First-principles data

| compound | case | functional | shortest bond from adsorbate Al to surface Cu [Å] |
|---|---|---|---|
| adsorbed AlCl3 on bare Cu(111) | coverage 1.14 per nm², intact | vdW-DF2 | 2.73 |